crystal & space group & case & theory & remark & result \\
\hline
CoPd5 & C2/m & - & MS2 & - & DOS within ~0.2 eV of E_F 1.101 states/eV per atom; spin polarisation near the Fermi level -69.09 %; maximum local spin moment 2.305 μ_B \\
Lu2WMo & P4mm, No. 99 & -3% (100) biaxial strain & optPBE-vdW & - & DOS within ~0.2 eV of E_F 0.834 states/eV per atom; average v_F 3.443 10⁵ m/s \\
ScAgLiAl & F-43m, No. 216 & - & BLYP & - & DOS within ~0.2 eV of E_F 0.172 states/eV per atom; average v_F 2.930 10⁵ m/s \\
Ti6AgIn & Pm-3, No. 200 & at 1.5 gigapascals & AM05 & doubtful: the average over energy may be far from the value at the Fermi level itself, and can even change the other way & DOS within ~0.2 eV of E_F 1.029 states/eV per atom \\
Co3Pt2Si5 & P4/mmm, No. 123 & - & hybrid DFT (HSE06) & - & DOS within ~0.2 eV of E_F 0.321 states/eV per atom \\
Nb3GaN & Cmcm, No. 63 & - & DFT (PBEsol) & - & DOS within ~0.2 eV of E_F 0.497 states/eV per atom \\
Mg6AgGa2 & P-62m, No. 189 & - & MS1 & - & DOS within ~0.2 eV of E_F 0.374 states/eV per atom \\
VReSe2Te2 & P-6m2, No. 187 & - & r2SCAN+rVV10 & - & DOS within ~0.2 eV of E_F 0.408 states/eV per atom; spin polarisation near the Fermi level 15.36 %; maximum local spin moment 1.055 μ_B \\
Ta3Cu4 & I4/mmm, No. 139 & - & PBEsol+SOC & - & DOS within ~0.2 eV of E_F 0.737 states/eV per atom \\
CrSi & P2_1/c, No. 14 & - & SOGGA & - & DOS within ~0.2 eV of E_F 0.691 states/eV per atom \\
Zr2CoNi & Amm2, No. 38 & ε = -3% along [001], all other strain components zero & DFT (r2SCAN) & - & DOS within ~0.2 eV of E_F 0.799 states/eV per atom; average v_F 3.190 10⁵ m/s; strain energy 9.449 meV atom⁻¹; stress along the uniaxial loading direction (positive for tension) -6.182 GPa \\
Co4NiAl3 & P4mm, No. 99 & +1.12% shear, axes [001] and [100] & DFT (PBEsol) & - & DOS within ~0.2 eV of E_F 0.587 states/eV per atom; spin polarisation near the Fermi level -25.74 %; maximum local spin moment 1.757 μ_B; strain energy 0.604 meV atom⁻¹; stress in shear 1.485 GPa \\
Ti3HfC4 & Cmmm, No. 65 & -2% (001) biaxial strain & optB88-vdW & - & DOS within ~0.2 eV of E_F 0.148 states/eV per atom \\
CTi2 & P-3m1, No. 164 & - & r2SCAN+SOC & - & DOS within ~0.2 eV of E_F 0.709 states/eV per atom \\
ZrPd2In & P4/mmm, No. 123 & - & AM05 & - & DOS within ~0.2 eV of E_F 0.605 states/eV per atom; average v_F 3.702 10⁵ m/s \\
CaEuFe4Si4 & Cmmm, No. 65 & - & DFT (r2SCAN) & doubtful: it relaxed to a cell whose proportions differ from the given one's by over 8% & DOS within ~0.2 eV of E_F 0.657 states/eV per atom; spin polarisation near the Fermi level 51.06 %; maximum local spin moment 6.653 μ_B \\